Task: estimate the HSEsol result for a neutral tin-on-silicon antisite (site 2 of 9) in ordered Sn0.4375Si0.5625 (Cm, No. 8) (48-atom supercell).
Answer: calculated HOMO-LUMO energy gap ΔE_HL 0.000 eV

Task: estimate the DD-RSH-CAM result for V substituting for Si in HfSiO4 (I41/amd) (1 in 8).
Answer: calculated HOMO-LUMO energy gap ΔE_HL 5.769 eV, net μ_spin per cell 1 μ_B and max. atomic spin moment m_s 0.807 μ_B

Task: estimate the rVV10 result for tin-site lithium in 2H-SnS2 (P-3m1, No. 164) (with 16.7% lithium) (remark: doubtful: it relaxed to a cell whose proportions differ from the given one's by over 8%).
Answer: calculated HOMO-LUMO energy gap ΔE_HL 0.000 eV

Task: estimate the DFT (PBEsol) result for iron-site zinc in B20 FeSi (1 out of 16).
Answer: calculated HOMO-LUMO energy gap ΔE_HL 0.000 eV

Q: What does HSE06 hybrid DFT give for Ga substituting for Sn (next to 4 Si) in Sn3Ge3Si2 (Pmm2) (1 in 12)?
A: The calculated HOMO-LUMO energy gap ΔE_HL is 0.000 eV.

Q: What does HSE06 hybrid DFT give for Cr substituting for Ta in Ba2LaTaO6 (R-3) (1 in 4)?
A: The calculated HOMO-LUMO energy gap ΔE_HL is 1.991 eV, the net μ_spin per cell is 1 μ_B and the max. atomic spin moment m_s is 1.008 μ_B.

Task: estimate the BEEF-vdW result for a neutral Si vacancy in ZrPdSi (Pnma) (24-atom cell).
Answer: calculated HOMO-LUMO energy gap ΔE_HL 0.000 eV

Q: What does r2SCAN+D4 give for Sb substituting for S (site 2 of 2) in Cd4S3Te (P-4m2) (1 in 12)?
A: The calculated HOMO-LUMO energy gap ΔE_HL is 0.000 eV.

Task: estimate the HSE06 hybrid DFT result for a neutral P-on-Al antisite (site 1 of 2) in In4Al2P3As3 (P3m1) (48-atom cell).
Answer: calculated HOMO-LUMO energy gap ΔE_HL 0.000 eV and max. atomic spin moment m_s 0.000 μ_B

Q: What does r2SCAN+D3(BJ)-ATM give for tellurium-site bismuth in Cu2CdGeSe3Te (Cm, No. 8) (1 out of 4)?
A: The calculated HOMO-LUMO energy gap ΔE_HL is 0.000 eV.

Task: estimate the BLYP result for a neutral aluminum-on-gallium antisite (site 1 of 3) in Ga3Al5N7P (P3m1, No. 156) (48-atom supercell).
Answer: calculated HOMO-LUMO energy gap ΔE_HL 0.000 eV

Q: What does SOGGA give for CdHgZnSe3 (P3m1)?
A: The calculated HOMO-LUMO energy gap ΔE_HL is 0.000 eV.

Q: What does r2SCAN+rVV10 give for a substitutional tin atom in gray As (1 out of 54)?
A: The calculated HOMO-LUMO energy gap ΔE_HL is 0.000 eV.

Task: estimate the HSE06 hybrid DFT result for a neutral gallium-site vacancy in ZnGa2SnN4 (Pmm2, No. 25) (32-atom supercell).
Answer: calculated HOMO-LUMO energy gap ΔE_HL 0.616 eV, net μ_spin per cell 3 μ_B and max. atomic spin moment m_s 0.696 μ_B

Task: estimate the DFT-LDA result for carbon-site boron (site 2 of 2) in RbKPdC2 (P3m1, No. 156) (1 out of 12).
Answer: calculated HOMO-LUMO energy gap ΔE_HL 0.000 eV

Q: What does rev-vdW-DF2 give for a neutral cadmium-on-mercury antisite (site 2 of 2) in ordered Cd0.4Hg0.6Te (Cm, No. 8) (30-atom supercell)?
A: The calculated HOMO-LUMO energy gap ΔE_HL is 0.000 eV.